Simulation summary

the Cl–Si(O)–S–Si–OH dimer under +1.5% strain was studied in PBE, where its strain plus steric repulsion energy equals 0.92 eV per dimer and its IP equals 5.80 eV.
F–Si–O–Si(O)–NH2 surface dimer (ε = −1%) was studied in PBE, where its strain plus steric repulsion energy equals 0.39 eV per dimer and its IP equals 4.79 eV.
Within PBE, the Cl–Si(NH)–O–Si–NH2 dimer under −1% strain is found to have a strain plus steric repulsion energy of 0.89 eV per dimer and an IP of 4.59 eV.
H2N–Si–S–Si(O)–OCH3 dimers at +1% strain was studied in PBE, where its strain plus steric repulsion energy equals 0.82 eV per dimer and its IP equals 4.00 eV.
the Si(O)–O–Si dimer terminated by HS (left) and CH3 (right) under +1% strain was studied in PBE, where its strain plus steric repulsion energy equals 0.74 eV per dimer.
Within PBE, H3C–Si–CH2–Si–CH3 dimers at +1% strain is found to have a strain plus steric repulsion energy of 1.21 eV per dimer and an IP of 3.75 eV.
the Si–CH2–Si dimer bearing H3CO on the left Si atom and CH3 on the right was studied in PBE, where its strain plus steric repulsion energy equals 0.97 eV per dimer and its IP equals 3.46 eV.
a surface with H–Si(O)–S–Si–Cl dimers subjected to +1.5% strain was studied in PBE, where its strain plus steric repulsion energy equals 1.12 eV per dimer and its IP equals 5.41 eV.
Within PBE, the −2%-strained H3CO–Si–Si–NH2 dimer configuration is found to have a strain plus steric repulsion energy of 0.17 eV per dimer and an IP of 3.57 eV.
Within PBE, the Si–Si(O) dimer terminated by H3CO– (left) and –H (right) at a strain of +1.5% is found to have a strain plus steric repulsion energy of 1.11 eV per dimer.
Within PBE, F–Si–Si–Br dimers is found to have a strain plus steric repulsion energy of 0.18 eV per dimer and an IP of 5.80 eV.
the H–Si–S–Si–OH dimer configuration under +0.5% strain was studied in PBE, where its strain plus steric repulsion energy equals 0.05 eV per dimer and its IP equals 4.75 eV.